First-principles data

Within r2SCAN ΔSCF on r2SCAN+rVV10 geometries, an O atom (in CH4AlO; bonded to H and Al; accepting an H bond from O) of the adsorbed product of the step O-AlMe2* + H2O → O-AlMe(OH)* + CH4 (earlier: AlMe3 monomer binds at O-H and loses Me as CH4) on (101) surface of α-cristobalite SiO2 with a single-silanol density of 4.9 nm⁻² (surface coverage 0.61 nm⁻²) (remark: its lab check passed, but had no case like this; the product may have lower forms) is found to have an O 1s binding energy (referenced to the vacuum level of the adsorbate-free surface, calibrated to one measured line) of 537.72 eV, an O 1s core-level shift with respect to the substrate line of -0.25 eV, an initial-state contribution to the O 1s core-level shift relative to the substrate peak of -0.81 eV and a final-state component of the O 1s CLS (referenced to the substrate line) of 0.56 eV.

Within r2SCAN ΔSCF on r2SCAN+rVV10 geometries, a surface O atom (bonded to H and 2 Hf; 0.3 Å below the adsorbate-free surface's top heavy atom) beside the adsorbed product of the step O-H* + Hf(OtBu)4 → O-Hf(OtBu)3* + tBuOH on hydroxylated m-HfO2(-111) slab with 2.3 singly coordinated and 2.3 bridge-bonded OH groups per nm² of surface (surface coverage 0.76 nm⁻²) (remark: its lab check passed, but had no case like this; the product may have lower forms) is found to have an O 1s binding energy (referenced to the vacuum level of the adsorbate-free surface, calibrated to one measured line) of 536.25 eV, an O 1s core-level shift with respect to the substrate line of 1.04 eV, an initial-state contribution to the O 1s core-level shift relative to the substrate peak of 0.20 eV and a final-state component of the O 1s CLS (referenced to the substrate line) of 0.84 eV.